DFT results

polar orthorhombic (Pca21) Hf0.5Zr0.5O2 with In on 3.12% of the cation sites and Ta on 3.12% of the cation sites, stress-free, one quasi-random Hf15Zr15InTaO64 cell, uniform polarization reversal with the polar and spacer layers swapping roles by r2SCAN+rVV10 → mean travel of the anions relative to the cations 0.572 Å, effective charge of an anion over its travel -1.96 e
a single Ru adatom on Co(0001) under 3% of biaxial compression by transition-state theory on RPBE (remark: not checked against measurements) → rate per path of hopping in the easiest direction (25 °C) 4.2e+10 s⁻¹, rate per path of hopping in the easiest direction (100 °C) 9e+10 s⁻¹
amorphous phase of In-Ga-Zn-O with 2:1:1 cation stoichiometry, O atom (bonded to 4 In at 2.07 to 2.33 Å), pristine, quenched model 6 by r2SCAN with semicore states (remark: such values missed their lab check; a learned potential made the glass; the sign means little, as η is near 1) → quadrupole coupling C_Q of ¹⁷O -2.55 MHz
dissociative ionization of gas-phase NClBr by electron impact to give NBr⁺ + Cl + 2e⁻ by r2SCAN-D4//ωB97X-D3(BJ) (remark: not checked against measurements) → thermochemical threshold energy at 0 K 12.74 eV